Simulation summary

When the point defect Be_Al (next to 4 As) in monoclinic InAl3As3Sb (space group Pm) (1 in 12) is calculated with r2SCAN+D3(BJ)-ATM, the substitution energy is 1.29 eV.

We ran DFT-PBEsol on the point defect Sr_i⁰ in trigonal SrRhCoO6 (space group P312) (27-atom cell, from the pure elements) and found that its defect formation energy is -4.15 eV.

We ran HSEsol on the point defect v_Y⁰ (next to 16 Ga) in tetragonal Y2PdGa7 (space group P4mm) (30-atom cell) and found that its density of states within about 0.4 eV of the Fermi level is 0.268 states/eV per atom.

When orthorhombic V4Ni2P3 (space group Amm2) is calculated with DFT-PBEsol, the lattice constant a is 3.342 Å, the lattice constant b is 10.47 Å, the lattice constant c is 5.989 Å, the density is 6.562 g/cm³, the mean distance to the nearest neighbour is 2.313 Å and the shortest distance between two atoms is 2.234 Å.

When the point defect v_S⁰ (site 6 of 6) in monoclinic MgCd4HgS6 (space group Cm) (36-atom cell, from the pure elements) is calculated with hybrid DFT (HSE06), the defect formation energy is 3.02 eV.

When the (100) facet of tetragonal Ta3Mo (space group I4/mmm) (11.5 Å film) is calculated with DFT (r2SCAN), the surface energy is 2.67 J/m².

We ran DFT (r2SCAN) on Mg substituting for Sn in SnS2 (space group Fd-3m) (6.25% Mg) and found that its lattice constant a is 10.45 Å, its mean distance from the doped site to its 6 nearest neighbours is 2.606 Å and its change in volume per atom is 0.240 %.

We ran MACE-MPA-0 (machine-learned potential) on the (100) facet of tetragonal Cs2UO4 (space group I4/mmm) (4.4 Å film) and found that its surface energy is 0.46 J/m².